Q: What does HSE06 give for a Re substitutional on Al (Re_Al) in zincblende AlSb?
A: The d_min(Re–Sb), q = -1 is 2.58 Å and the displacement of Re from the lattice site in charge state -1 is 0.13 Å.